First-principles data

| crystal | symmetry | method | d_interlayer (bulk) [angstrom] | minimum interlayer atom–atom distance [angstrom] |
|---|---|---|---|---|
| Ba2SrIr | Immm, orthorhombic | r²SCAN+rVV10 | 6.68 | 4.63 |
| MnPdO6 | P1, triclinic | r²SCAN+rVV10 | 4.29 | 2.73 |